Relaxed structures from a DFT study of these cases:
- dimethylbis(methylcyclopentadienyl)hafnium adsorbed on a full inhibitor layer of acetylacetone (enol) (bound by Hacac + OH* → C5H7O2* + H2O; 3.3 per nm²) on amorphous HfO2 with 6.7 OH per nm²
- the reaction [C5H7O2]* + Hf(MeCp)2Me2 → Me* + [C5H7O2]Hf(MeCp)2Me* (Hf(MeCp)2Me2 = dimethylbis(methylcyclopentadienyl)hafnium) at a full inhibitor layer of acetylacetone (enol) (bound by Hacac + OH* → C5H7O2* + H2O; 3.3 per nm²) on amorphous HfO2 with 6.7 OH per nm²
- the reaction O-H* + Hf(MeCp)2Me2 → O-Hf(MeCp)2Me* + CH4 (Hf(MeCp)2Me2 = dimethylbis(methylcyclopentadienyl)hafnium) at a full inhibitor layer of acetylacetone (enol) (bound by Hacac + OH* → C5H7O2* + H2O; 3.3 per nm²) on amorphous HfO2 with 6.7 OH per nm²
- the reaction O-H* + Hf(MeCp)2Me2 → O-Hf(MeCp)Me2* + MeCpH (Hf(MeCp)2Me2 = dimethylbis(methylcyclopentadienyl)hafnium) at a full inhibitor layer of acetylacetone (enol) (bound by Hacac + OH* → C5H7O2* + H2O; 3.3 per nm²) on amorphous HfO2 with 6.7 OH per nm²
- dimethylbis(methylcyclopentadienyl)hafnium adsorbed on a full inhibitor layer of acetylacetone (enol) (bound by Hacac + OH* → C5H7O2* + H2O; 3.3 per nm²), less one molecule per cell, on amorphous HfO2 with 6.7 OH per nm²
- the reaction O-H* + Hf(MeCp)2Me2 → O-Hf(MeCp)2Me* + CH4 (Hf(MeCp)2Me2 = dimethylbis(methylcyclopentadienyl)hafnium) at a full inhibitor layer of acetylacetone (enol) (bound by Hacac + OH* → C5H7O2* + H2O; 3.3 per nm²), less one molecule per cell, on amorphous HfO2 with 6.7 OH per nm²
- the reaction [C5H7O2]* + Hf(MeCp)2Me2 → Me* + [C5H7O2]Hf(MeCp)2Me* (Hf(MeCp)2Me2 = dimethylbis(methylcyclopentadienyl)hafnium) at a full inhibitor layer of acetylacetone (enol) (bound by Hacac + OH* → C5H7O2* + H2O; 3.3 per nm²), less one molecule per cell, on amorphous HfO2 with 6.7 OH per nm²
- the reaction O-H* + Hf(MeCp)2Me2 → O-Hf(MeCp)Me2* + MeCpH (Hf(MeCp)2Me2 = dimethylbis(methylcyclopentadienyl)hafnium) at a full inhibitor layer of acetylacetone (enol) (bound by Hacac + OH* → C5H7O2* + H2O; 3.3 per nm²), less one molecule per cell, on amorphous HfO2 with 6.7 OH per nm²

They can include metastable forms and reference structures, such as a clean host or a free molecule. Learned potentials proposed many of the starting structures, and made any amorphous part.

A slab (C34H58Hf29O67), relaxed in r2SCAN+rVV10 with the first 49 atoms held:
188
Lattice="11.0452 0 0 -0.3012 10.8186 0 0 0 32.5" pbc="T T F"
H 3.936 6.808 6
O 4.147 7.473 6.655
H 0.503 1.544 7.021
H 2.618 3.776 7.005
O 1.034 0.885 7.479
O 1.971 3.436 7.627
H 6.892 8.544 7.691
O 1.544 9.102 7.87
O 9.528 8.735 8.066
Hf 3.057 7.979 8.209
H 4.377 10.627 8.22
O 2.018 6.307 8.3
O 4.565 9.685 8.312
O 6.901 8.257 8.61
Hf -0.088 9.996 8.559
O 10.165 4.413 8.75
Hf 2.333 1.742 8.914
O 4.261 1.958 8.916
Hf 1.026 4.792 8.981
H 6.879 6.044 8.958
O 9.872 0.572 9.287
O 6.962 5.309 9.578
O 7.571 2.533 9.751
Hf 8.725 8.243 9.782
O 1.72 0.124 9.932
Hf 5.617 9.168 10.042
O 1.548 3.061 10.13
Hf 8.717 4.309 10.109
O 3.958 7.954 10.117
Hf 5.618 2.347 10.356
O 9.403 6.454 10.389
O 10.53 9.066 10.431
O 5.564 0.263 10.567
Hf 8.797 1.012 10.78
O 7.66 9.826 10.836
O 0.983 5.385 10.872
O 5.046 4.194 10.951
O 6.887 7.56 10.973
O 9.74 2.813 11.216
Hf 6.206 5.764 11.69
O 1.466 8.172 11.661
Hf 0.733 10.249 11.7
Hf -0.152 6.857 11.828
Hf 0.517 3.438 11.92
O 7.726 4.499 11.956
O 4.279 2.079 12.061
O 6.846 1.814 12.203
Hf 3.387 7.977 12.179
O 5.192 9.052 12.168
O 9.987 0.179 12.236
O 1.017 1.5 12.356
O 4.182 6.152 12.37
O 10.278 5.049 12.574
O 2.796 10.192 12.603
Hf 5.179 0.314 12.688
Hf 4.037 3.956 12.791
O 9.399 8.115 12.776
Hf 7.346 8.695 12.787
O 2.044 4.137 13.15
O 6.778 6.867 13.494
Hf 7.409 3.175 13.604
O 5.778 4.328 13.61
O 6.668 10.45 13.591
O 0.44 9.907 13.707
O 0.407 6.864 13.894
Hf 10.731 1.071 13.961
O -0.071 3.154 14.154
O 8.817 1.752 14.298
O 3.003 8.119 14.277
Hf 10.246 5.133 14.549
O 4.384 0.216 14.634
O 3.781 2.818 14.574
O 8.283 4.755 14.71
Hf 10.109 8.597 14.696
Hf 2.226 10.13 14.701
O 7.936 8.696 14.873
Hf 1.861 3.34 15.034
O 1.501 1.241 15.068
O 6.509 1.862 15.157
H 4.961 6.633 15.225
Hf 7.902 0.188 15.29
O 3.215 5.312 15.315
O 9.616 10.502 15.321
Hf 7.495 6.633 15.434
Hf 1.839 6.86 15.378
O 9.561 6.812 15.573
O 0.77 4.983 15.823
O 0.954 8.663 15.852
Hf 4.712 1.765 15.973
O 5.455 6.482 16.048
O 6.077 10.299 16.623
H 6.371 3.982 16.736
O 3.159 0.21 16.828
O 5.433 3.697 16.769
O 2.963 3.149 16.901
Hf 4.066 5.137 17.091
O 7.537 5.144 17.075
H 0.504 0.501 17.206
O 2.729 6.841 17.318
O 7.851 7.769 17.336
O 8.561 0.87 17.353
H 4.04 9.281 17.648
H 0.716 9.725 17.614
H 2.577 2.96 17.766
C 2.487 0.392 17.919
H 5.24 8.033 17.936
C 6.027 9.959 17.857
H 2.587 7.467 18.029
C 0.778 10.761 17.953
O 5.114 1.555 18.137
H 8.643 3.026 18.205
C 8.162 5.069 18.178
C 8.697 7.431 18.216
C 4.926 9.037 18.23
H 9.545 9.389 18.171
C 8.279 0.46 18.517
C 8.869 6.137 18.709
O 5.277 5.949 18.75
H 10.605 8.111 18.812
C 9.583 8.496 18.788
C 6.934 10.401 18.814
H 0.644 0.075 18.938
H 7.103 3.393 18.936
C 8.136 3.745 18.851
O 3.007 4.544 18.95
C 3.038 0.974 19.061
C 4.36 1.436 19.14
H 9.933 1.584 19.326
H 4.708 9.056 19.299
H 9.526 5.98 19.556
C 9.14 0.924 19.67
H 8.614 3.772 19.829
H 9.293 8.742 19.813
H 6.799 10.082 19.841
H 2.437 0.973 19.959
C 5.124 6.147 19.991
H 6.632 7.659 20.035
H 9.586 0.054 20.157
C 3.054 4.847 20.182
H 0.662 9.064 20.324
H 8.534 1.441 20.417
C 4.936 1.832 20.468
H 5.109 2.913 20.474
H 5.911 1.351 20.581
H 1.018 4.394 20.606
C 4.037 5.667 20.738
C 6.207 6.91 20.701
H 7.016 6.219 20.957
H 2.164 3.146 21.075
C 2.001 4.228 21.052
C 1.245 9.488 21.124
H 3.038 8.174 21.168
H 4.286 1.566 21.301
H 0.573 6.73 21.301
H 9.996 7.305 21.647
H 5.838 7.369 21.62
C 2.503 9.027 21.564
H 0.262 0.337 21.85
H 4.006 5.867 21.8
C 0.868 10.577 21.939
H 2.016 4.62 22.068
C -0.1 7.02 22.113
H 8.562 10.04 22.404
H 8.172 8.33 22.615
C 2.935 9.842 22.639
H 10.743 6.124 22.714
H 5.009 10.317 22.727
C 1.912 10.789 22.882
C 8.354 9.265 23.145
C 4.262 9.776 23.317
Hf 0.807 8.61 23.415
H 4.608 8.747 23.424
H 2.237 0.738 23.644
H 3.108 6.965 23.593
H 7.425 9.541 23.653
C 9.468 9.129 24.132
H 10.551 0.382 24.302
C 2.377 7.297 24.338
H 4.231 10.229 24.309
H 9.421 6.967 24.647
C 10.29 10.17 24.621
H 1.904 6.402 24.758
C 9.855 7.942 24.808
H 2.941 7.765 25.154
C 0.14 9.632 25.577
C -0.143 8.251 25.703
H 0.899 10.178 26.117
H 0.369 7.556 26.348

A slab (C34H58Hf29O67), relaxed in r2SCAN+rVV10 with the first 49 atoms held:
188
Lattice="11.0452 0 0 -0.3012 10.8186 0 0 0 32.5" pbc="T T F"
H 3.936 6.808 6
O 4.147 7.473 6.655
H 0.503 1.544 7.021
H 2.618 3.776 7.005
O 1.034 0.885 7.479
O 1.971 3.436 7.627
H 6.892 8.544 7.691
O 1.544 9.102 7.87
O 9.528 8.735 8.066
Hf 3.057 7.979 8.209
H 4.377 10.627 8.22
O 2.018 6.307 8.3
O 4.565 9.685 8.312
O 6.901 8.257 8.61
Hf -0.088 9.996 8.559
O 10.165 4.413 8.75
Hf 2.333 1.742 8.914
O 4.261 1.958 8.916
Hf 1.026 4.792 8.981
H 6.879 6.044 8.958
O 9.872 0.572 9.287
O 6.962 5.309 9.578
O 7.571 2.533 9.751
Hf 8.725 8.243 9.782
O 1.72 0.124 9.932
Hf 5.617 9.168 10.042
O 1.548 3.061 10.13
Hf 8.717 4.309 10.109
O 3.958 7.954 10.117
Hf 5.618 2.347 10.356
O 9.403 6.454 10.389
O 10.53 9.066 10.431
O 5.564 0.263 10.567
Hf 8.797 1.012 10.78
O 7.66 9.826 10.836
O 0.983 5.385 10.872
O 5.046 4.194 10.951
O 6.887 7.56 10.973
O 9.74 2.813 11.216
Hf 6.206 5.764 11.69
O 1.466 8.172 11.661
Hf 0.733 10.249 11.7
Hf -0.152 6.857 11.828
Hf 0.517 3.438 11.92
O 7.726 4.499 11.956
O 4.279 2.079 12.061
O 6.846 1.814 12.203
Hf 3.387 7.977 12.179
O 5.192 9.052 12.168
O 9.987 0.181 12.237
O 1.019 1.5 12.361
O 4.183 6.153 12.37
O 10.277 5.049 12.573
O 2.795 10.191 12.605
Hf 5.182 0.314 12.687
Hf 4.036 3.958 12.789
O 9.399 8.116 12.778
Hf 7.347 8.694 12.788
O 2.042 4.138 13.15
O 6.78 6.867 13.498
Hf 7.411 3.176 13.605
O 5.778 4.325 13.608
O 6.666 10.447 13.595
O 0.44 9.908 13.707
O 0.408 6.863 13.891
Hf 10.729 1.069 13.964
O -0.073 3.152 14.154
O 8.816 1.749 14.305
O 3.006 8.122 14.277
Hf 10.246 5.132 14.547
O 4.381 0.217 14.635
O 3.779 2.822 14.57
O 8.285 4.751 14.716
Hf 10.112 8.599 14.698
Hf 2.225 10.128 14.699
O 7.936 8.697 14.88
Hf 1.859 3.337 15.032
O 1.501 1.239 15.08
O 6.51 1.857 15.158
H 4.967 6.671 15.245
Hf 7.901 0.179 15.299
O 3.224 5.322 15.306
O 9.617 10.501 15.325
Hf 7.502 6.643 15.441
Hf 1.838 6.861 15.372
O 9.564 6.813 15.566
O 0.773 4.981 15.821
O 0.953 8.662 15.847
Hf 4.714 1.768 15.962
O 5.462 6.498 16.064
O 6.069 10.265 16.619
H 6.377 3.987 16.743
O 3.167 0.206 16.846
O 5.438 3.711 16.759
O 2.967 3.155 16.899
Hf 4.064 5.144 17.082
O 7.561 5.175 17.084
H 0.513 0.41 17.278
O 2.729 6.848 17.309
O 8.54 0.847 17.358
O 7.892 7.79 17.359
H 4.032 9.207 17.644
H 0.789 9.652 17.67
H 2.565 2.969 17.757
C 2.513 0.371 17.946
H 5.261 7.997 17.948
C 6.006 9.942 17.857
H 8.851 3.043 18.034
C 0.823 10.689 18.012
O 5.127 1.561 18.107
C 8.305 5.076 18.108
H 2.502 7.401 18.056
C 8.756 7.458 18.223
C 4.923 8.996 18.23
H 9.579 9.419 18.278
C 8.241 0.46 18.527
C 9.026 6.144 18.62
C 8.376 3.734 18.736
O 5.281 5.897 18.761
C 6.886 10.412 18.823
H 7.365 3.345 18.895
O 2.952 4.59 18.929
C 9.521 8.542 18.916
H 0.399 10.791 19.007
C 3.067 0.995 19.07
C 4.377 1.502 19.116
H 10.524 8.2 19.174
H 9.941 1.509 19.329
H 4.704 9.015 19.301
H 9.734 5.975 19.421
C 9.091 0.931 19.683
H 8.929 3.749 19.673
H 9.021 8.818 19.848
H 6.74 10.106 19.852
H 2.468 1.032 19.97
C 5.172 6.02 20.015
C 3.029 4.839 20.171
H 6.555 7.623 20.229
H 9.451 0.072 20.251
H 5.203 3.079 20.258
H 8.498 1.543 20.366
C 4.955 2.023 20.396
H 2.238 9.419 20.55
H 5.892 1.497 20.594
H 0.962 4.665 20.648
H 7.206 6.053 20.611
C 6.317 6.68 20.727
C 4.074 5.554 20.758
H 1.89 3.197 20.891
C 1.918 4.283 21.015
H 4.284 1.92 21.248
C 1.372 9.214 21.164
H 0.757 0.409 21.434
H 1.474 7.009 21.464
C 0.962 7.944 21.644
C 0.429 10.165 21.615
H 4.083 5.677 21.831
H 6.117 6.844 21.785
H 3.984 7.97 21.993
H 4.897 10.508 22.004
H 2.031 4.516 22.073
H 9.283 6.631 22.297
C -0.223 8.104 22.399
C 10.506 9.487 22.386
H 2.774 1.168 22.871
H 9.67 9.94 22.899
C 10.01 7.017 23.019
C 3.82 8.195 23.036
C 5.062 10.455 23.081
H 6.127 10.261 23.241
H 10.633 6.179 23.336
H 5.136 0.613 23.51
Hf 1.683 9.326 23.607
C 2.261 0.737 23.739
C 4.24 9.372 23.693
H 1.275 1.216 23.788
H 2.691 6.41 23.773
H 9.457 7.378 23.886
C 3.133 7.375 23.971
H 2.822 1.041 24.628
C 3.796 9.283 25.037
C 3.133 8.05 25.213
H 10.435 9.62 25.26
C 0.342 9.097 25.39
H 0.104 8.057 25.642
H 3.934 10.042 25.793
H 2.676 7.7 26.125
H 0.835 9.525 26.271

A slab (C34H58Hf29O67), relaxed in r2SCAN+rVV10 with the first 49 atoms held:
188
Lattice="11.0452 0 0 -0.3012 10.8186 0 0 0 32.5" pbc="T T F"
H 3.936 6.808 6
O 4.147 7.473 6.655
H 0.503 1.544 7.021
H 2.618 3.776 7.005
O 1.034 0.885 7.479
O 1.971 3.436 7.627
H 6.892 8.544 7.691
O 1.544 9.102 7.87
O 9.528 8.735 8.066
Hf 3.057 7.979 8.209
H 4.377 10.627 8.22
O 2.018 6.307 8.3
O 4.565 9.685 8.312
O 6.901 8.257 8.61
Hf -0.088 9.996 8.559
O 10.165 4.413 8.75
Hf 2.333 1.742 8.914
O 4.261 1.958 8.916
Hf 1.026 4.792 8.981
H 6.879 6.044 8.958
O 9.872 0.572 9.287
O 6.962 5.309 9.578
O 7.571 2.533 9.751
Hf 8.725 8.243 9.782
O 1.72 0.124 9.932
Hf 5.617 9.168 10.042
O 1.548 3.061 10.13
Hf 8.717 4.309 10.109
O 3.958 7.954 10.117
Hf 5.618 2.347 10.356
O 9.403 6.454 10.389
O 10.53 9.066 10.431
O 5.564 0.263 10.567
Hf 8.797 1.012 10.78
O 7.66 9.826 10.836
O 0.983 5.385 10.872
O 5.046 4.194 10.951
O 6.887 7.56 10.973
O 9.74 2.813 11.216
Hf 6.206 5.764 11.69
O 1.466 8.172 11.661
Hf 0.733 10.249 11.7
Hf -0.152 6.857 11.828
Hf 0.517 3.438 11.92
O 7.726 4.499 11.956
O 4.279 2.079 12.061
O 6.846 1.814 12.203
Hf 3.387 7.977 12.179
O 5.192 9.052 12.168
O 9.986 0.18 12.237
O 1.018 1.5 12.36
O 4.183 6.152 12.37
O 10.278 5.049 12.572
O 2.796 10.191 12.606
Hf 5.179 0.313 12.688
Hf 4.036 3.958 12.79
O 9.399 8.116 12.778
Hf 7.347 8.694 12.788
O 2.043 4.138 13.152
O 6.78 6.867 13.498
Hf 7.41 3.174 13.605
O 5.778 4.325 13.609
O 6.665 10.448 13.593
O 0.44 9.908 13.707
O 0.409 6.863 13.891
Hf 10.729 1.069 13.964
O -0.073 3.152 14.153
O 8.815 1.747 14.304
O 3.006 8.12 14.277
Hf 10.246 5.132 14.547
O 4.381 0.216 14.638
O 3.779 2.821 14.572
O 8.286 4.751 14.712
Hf 10.113 8.598 14.698
Hf 2.224 10.126 14.701
O 7.936 8.698 14.881
Hf 1.858 3.336 15.033
O 1.499 1.24 15.079
O 6.508 1.857 15.159
H 4.967 6.667 15.242
Hf 7.901 0.179 15.296
O 3.226 5.322 15.309
O 9.617 10.5 15.324
Hf 7.503 6.643 15.439
Hf 1.841 6.858 15.373
O 9.564 6.812 15.566
O 0.773 4.98 15.82
O 0.954 8.661 15.846
Hf 4.711 1.768 15.965
O 5.462 6.498 16.062
O 6.071 10.269 16.622
H 6.376 3.986 16.741
O 3.155 0.201 16.844
O 5.438 3.706 16.765
O 2.965 3.158 16.902
Hf 4.068 5.145 17.085
O 7.556 5.169 17.074
H 0.498 0.375 17.257
O 2.727 6.845 17.313
O 8.546 0.852 17.352
O 7.889 7.781 17.358
H 4.027 9.235 17.669
H 0.785 9.63 17.691
H 2.567 2.968 17.76
C 2.496 0.365 17.941
H 5.249 8.009 17.933
C 6.01 9.949 17.861
C 0.808 10.676 18.007
O 5.109 1.556 18.118
H 8.77 3.02 18.052
C 8.286 5.067 18.108
H 2.489 7.394 18.06
C 8.751 7.443 18.224
C 4.925 9.007 18.237
H 9.594 9.394 18.284
C 8.25 0.466 18.522
C 9.018 6.129 18.617
C 8.32 3.73 18.75
O 5.297 5.911 18.753
C 6.894 10.422 18.822
H 7.299 3.375 18.919
O 2.982 4.585 18.943
C 9.5 8.527 18.933
H 0.378 10.798 18.997
C 3.045 0.986 19.069
C 4.358 1.481 19.125
H 10.485 8.18 19.248
H 9.93 1.553 19.315
H 4.723 9.01 19.311
H 9.714 5.959 19.429
C 9.111 0.932 19.67
H 8.879 3.739 19.685
H 8.951 8.824 19.83
H 6.748 10.12 19.853
H 2.442 1.017 19.968
C 5.197 6.039 20.007
H 9.52 0.066 20.19
C 3.066 4.839 20.183
H 6.593 7.636 20.179
H 5.178 3.025 20.325
H 8.516 1.492 20.395
C 4.94 1.962 20.421
H 5.883 1.437 20.591
H 7.225 6.076 20.63
H 2.239 9.481 20.562
H 1.004 4.643 20.667
C 6.34 6.714 20.708
C 4.109 5.565 20.76
H 1.952 3.189 20.926
C 1.965 4.276 21.037
C 1.386 9.166 21.147
H 4.274 1.818 21.271
H 0.541 0.24 21.422
H 1.744 6.992 21.42
C 1.116 7.852 21.592
C 0.33 9.998 21.598
H 4.123 5.697 21.832
H 6.129 6.916 21.757
H 2.076 4.524 22.092
H 4.11 8.042 22.119
H 8.362 9.568 22.111
C -0.084 7.882 22.335
C 10.455 9.208 22.326
H 5.051 10.532 22.287
H 2.728 1.069 22.761
H 10.493 7.041 22.827
C 9.142 9.652 22.877
C 3.858 8.226 23.153
H 9.169 10.695 23.2
C 5.038 10.513 23.378
C 2.198 0.68 23.639
H 1.21 1.155 23.643
Hf 1.648 9.264 23.597
H 4.986 0.664 23.732
H 2.747 6.378 23.749
H 8.836 9.038 23.724
H 6.07 10.391 23.72
C 4.193 9.39 23.879
C 3.137 7.35 24.009
H 2.737 1.029 24.525
C 3.652 9.241 25.181
H 10.452 9.823 25.189
C 3.021 7.981 25.267
C 0.25 9.142 25.343
H -0.174 8.148 25.525
H 3.706 9.977 25.97
H 2.509 7.586 26.13
H 0.752 9.449 26.266

A slab (C20H38Hf28O67), relaxed in r2SCAN+rVV10 with the first 49 atoms held:
153
Lattice="11.0452 0 0 -0.3012 10.8186 0 0 0 30" pbc="T T F"
H 3.936 6.808 6
O 4.147 7.473 6.655
H 0.503 1.544 7.021
H 2.618 3.776 7.005
O 1.034 0.885 7.479
O 1.971 3.436 7.627
H 6.892 8.544 7.691
O 1.544 9.102 7.87
O 9.528 8.735 8.066
Hf 3.057 7.979 8.209
H 4.377 10.627 8.22
O 2.018 6.307 8.3
O 4.565 9.685 8.312
O 6.901 8.257 8.61
Hf -0.088 9.996 8.559
O 10.165 4.413 8.75
Hf 2.333 1.742 8.914
O 4.261 1.958 8.916
Hf 1.026 4.792 8.981
H 6.879 6.044 8.958
O 9.872 0.572 9.287
O 6.962 5.309 9.578
O 7.571 2.533 9.751
Hf 8.725 8.243 9.782
O 1.72 0.124 9.932
Hf 5.617 9.168 10.042
O 1.548 3.061 10.13
Hf 8.717 4.309 10.109
O 3.958 7.954 10.117
Hf 5.618 2.347 10.356
O 9.403 6.454 10.389
O 10.53 9.066 10.431
O 5.564 0.263 10.567
Hf 8.797 1.012 10.78
O 7.66 9.826 10.836
O 0.983 5.385 10.872
O 5.046 4.194 10.951
O 6.887 7.56 10.973
O 9.74 2.813 11.216
Hf 6.206 5.764 11.69
O 1.466 8.172 11.661
Hf 0.733 10.249 11.7
Hf -0.152 6.857 11.828
Hf 0.517 3.438 11.92
O 7.726 4.499 11.956
O 4.279 2.079 12.061
O 6.846 1.814 12.203
Hf 3.387 7.977 12.179
O 5.192 9.052 12.168
O 9.988 0.181 12.236
O 1.02 1.501 12.362
O 4.182 6.152 12.368
O 10.279 5.048 12.576
O 2.797 10.193 12.606
Hf 5.176 0.313 12.689
Hf 4.037 3.958 12.79
O 9.398 8.115 12.778
Hf 7.346 8.694 12.787
O 2.043 4.136 13.15
O 6.78 6.866 13.497
Hf 7.409 3.177 13.602
O 5.778 4.328 13.608
O 6.665 10.448 13.593
O 0.44 9.907 13.706
O 0.406 6.864 13.891
Hf 10.732 1.07 13.964
O -0.069 3.152 14.159
O 8.819 1.753 14.297
O 3.01 8.119 14.275
O 4.381 0.21 14.644
O 3.781 2.813 14.568
Hf 10.248 5.132 14.552
O 8.286 4.755 14.715
Hf 10.11 8.596 14.698
Hf 2.221 10.128 14.704
O 7.936 8.695 14.879
Hf 1.862 3.335 15.033
O 1.502 1.235 15.082
O 6.507 1.863 15.153
Hf 7.904 0.191 15.29
O 3.22 5.311 15.301
H 4.963 6.709 15.256
O 9.617 10.501 15.321
Hf 7.504 6.642 15.437
Hf 1.843 6.861 15.369
O 9.568 6.813 15.577
O 0.777 4.983 15.825
O 0.956 8.662 15.842
Hf 4.711 1.764 15.969
O 5.465 6.505 16.063
O 6.085 10.311 16.628
O 5.439 3.706 16.749
H 6.375 3.99 16.707
O 3.15 0.193 16.855
O 2.976 3.139 16.895
Hf 4.067 5.139 17.071
O 7.535 5.171 17.076
H 0.475 0.306 17.345
O 8.573 0.881 17.343
O 2.768 6.879 17.284
O 7.892 7.793 17.357
H 4.068 9.258 17.643
H 0.826 9.568 17.702
H 2.571 2.951 17.751
C 6.036 9.984 17.867
C 2.5 0.341 17.96
H 2.626 7.489 18.008
H 5.288 8.042 17.951
O 5.096 1.575 18.135
C 0.83 10.602 18.053
H 8.655 3.047 18.208
C 8.14 5.079 18.187
C 4.951 9.041 18.238
C 8.686 7.441 18.277
H 9.575 9.377 18.308
C 8.288 0.491 18.514
C 8.839 6.136 18.749
C 8.101 3.745 18.839
O 5.256 5.884 18.782
C 6.93 10.449 18.822
H 7.073 3.374 18.867
O 2.907 4.627 18.879
C 9.506 8.503 18.949
C 3.032 0.988 19.079
C 4.333 1.509 19.135
H 0.434 10.686 19.062
H 10.506 8.121 19.163
H 9.965 1.594 19.292
H 4.722 9.062 19.304
H 9.448 5.965 19.627
C 9.161 0.959 19.655
H 8.531 3.765 19.839
H 9.047 8.793 19.898
H 6.789 10.146 19.852
H 2.429 1.008 19.977
C 2.791 5.156 20.029
C 4.99 6.228 19.971
H 6.585 7.632 20.113
H 9.588 0.098 20.171
H 0.681 5.142 20.18
H 5.061 3.108 20.321
H 8.567 1.508 20.388
C 4.882 2.034 20.43
H 5.849 1.562 20.617
C 3.757 5.983 20.601
C 6.091 6.892 20.744
C 1.536 4.809 20.774
H 1.457 3.722 20.853
H 6.847 6.141 20.987
H 4.213 1.865 21.273
H 3.603 6.35 21.606
H 5.731 7.348 21.665
H 1.495 5.255 21.766

A slab (C29H52Hf29O66), relaxed in r2SCAN+rVV10 with the first 49 atoms held:
176
Lattice="11.0452 0 0 -0.3012 10.8186 0 0 0 35" pbc="T T F"
H 3.936 6.808 6
O 4.147 7.473 6.655
H 0.503 1.544 7.021
H 2.618 3.776 7.005
O 1.034 0.885 7.479
O 1.971 3.436 7.627
H 6.892 8.544 7.691
O 1.544 9.102 7.869
O 9.528 8.735 8.066
Hf 3.057 7.979 8.209
H 4.377 10.627 8.22
O 2.018 6.307 8.3
O 4.565 9.685 8.311
O 6.901 8.257 8.61
Hf -0.088 9.996 8.559
O 10.165 4.413 8.75
Hf 2.333 1.742 8.914
O 4.261 1.958 8.916
Hf 1.026 4.792 8.981
H 6.879 6.044 8.958
O 9.872 0.572 9.287
O 6.962 5.309 9.578
O 7.571 2.533 9.751
Hf 8.725 8.243 9.782
O 1.72 0.124 9.932
Hf 5.617 9.168 10.042
O 1.548 3.061 10.13
Hf 8.717 4.309 10.109
O 3.958 7.954 10.117
Hf 5.618 2.347 10.356
O 9.403 6.454 10.389
O 10.53 9.066 10.431
O 5.564 0.263 10.567
Hf 8.797 1.012 10.78
O 7.66 9.826 10.836
O 0.983 5.385 10.872
O 5.046 4.194 10.951
O 6.887 7.56 10.973
O 9.74 2.813 11.216
Hf 6.206 5.764 11.69
O 1.466 8.172 11.661
Hf 0.733 10.249 11.7
Hf -0.152 6.857 11.828
Hf 0.517 3.438 11.92
O 7.726 4.499 11.956
O 4.279 2.079 12.061
O 6.846 1.814 12.203
Hf 3.387 7.977 12.179
O 5.192 9.052 12.168
O 9.976 0.18 12.26
O 1.013 1.496 12.359
O 4.185 6.155 12.378
O 10.286 5.044 12.597
O 2.796 10.201 12.605
Hf 5.132 0.316 12.681
Hf 7.367 8.684 12.745
Hf 4.056 3.938 12.82
O 9.419 8.116 12.771
O 2.066 4.099 13.154
O 6.81 6.87 13.477
O 6.666 10.46 13.491
Hf 7.424 3.199 13.587
O 5.798 4.374 13.597
O 0.441 9.924 13.721
O 0.396 6.86 13.908
Hf 10.762 1.083 13.984
O -0.038 3.156 14.182
O 8.846 1.781 14.274
O 3 8.109 14.262
O 3.847 2.769 14.609
Hf 10.254 5.14 14.581
O 4.409 0.169 14.663
Hf 10.123 8.622 14.707
Hf 2.234 10.112 14.736
O 8.285 4.769 14.769
O 7.944 8.753 14.811
H 5.055 6.266 15.037
Hf 7.869 0.188 15.121
O 1.531 1.221 15.098
O 6.524 1.93 15.051
Hf 1.923 3.323 15.059
O 3.222 5.253 15.303
Hf 7.5 6.68 15.428
Hf 1.861 6.839 15.372
O 9.599 10.541 15.399
O 9.553 6.866 15.615
O 0.784 4.977 15.836
O 0.966 8.65 15.833
O 5.478 6.337 15.911
Hf 4.829 1.675 16.039
O 6.206 10.811 16.636
H 6.477 3.924 16.783
O 3.173 0.068 16.882
O 3.05 3.101 16.918
O 5.547 3.66 16.872
H 6.048 9.915 16.96
Hf 4.136 5.116 17.071
H 0.501 0.137 17.223
O 7.711 5.361 17.228
O 7.387 8.023 17.187
O 2.735 6.79 17.285
H 2.681 2.929 17.795
H 0.79 9.444 17.823
C 2.488 0.233 17.964
C 0.797 10.516 18.029
H 2.565 7.327 18.061
O 5.08 1.509 18.243
C 8.086 8.004 18.247
H 9.066 9.876 18.187
C 8.246 5.566 18.357
O 5.136 6.303 18.614
H 9.285 3.737 18.66
C 8.563 6.838 18.851
C 8.377 9.347 18.855
H 7.467 9.948 18.898
O 3.177 4.512 18.959
H 0.339 10.727 18.993
C 2.984 0.888 19.094
C 4.29 1.401 19.21
H 7.622 3.731 19.227
C 8.529 4.339 19.175
H 5.376 8.808 19.375
C 4.674 6.831 19.671
H 9.086 6.916 19.794
H 8.825 9.274 19.845
H 2.342 0.939 19.962
C 2.917 5.16 20.026
H 8.88 4.574 20.179
C 5.375 8.058 20.171
H -0.131 8.519 20.152
H 0.894 4.629 20.354
C 3.568 6.339 20.384
H 6.419 7.817 20.382
C 4.805 1.848 20.549
H 5.102 2.898 20.478
H 0.127 0.951 20.661
H 8.453 0.726 20.759
H 5.702 1.273 20.792
C 1.844 4.578 20.893
H 2.049 9.831 20.982
H 2.05 3.519 21.066
C 0.368 8.378 21.099
H 4.906 8.471 21.063
H 4.074 1.731 21.347
H 3.257 6.848 21.285
C 1.52 9.071 21.539
H 8.179 2.25 21.598
C -0.002 1.016 21.731
C 8.456 1.202 21.741
H 1.741 5.101 21.842
H 8.103 9.104 21.903
H 10.219 6.771 22.075
C 0.012 7.45 22.105
H 7.681 0.734 22.349
C 9.794 1.11 22.393
H 2.093 1.07 22.511
C 1.031 1.099 22.704
C 1.874 8.594 22.822
C 8.549 9.036 22.901
Hf 10.672 9.736 23.08
C 0.934 7.586 23.166
H 8.458 7.992 23.218
H 3.931 8.391 23.388
H 3.34 10.048 23.427
C 3.062 9.011 23.628
H 7.918 9.634 23.57
C 10.066 1.205 23.777
C 0.421 1.216 23.97
H 0.928 7.03 24.091
H 9.32 1.242 24.559
H 2.876 8.908 24.697
H 0.93 1.264 24.92
C -0.25 9.336 25.285
H 10.434 8.32 25.478
H 0.754 9.4 25.718
H 10.16 10.023 25.853
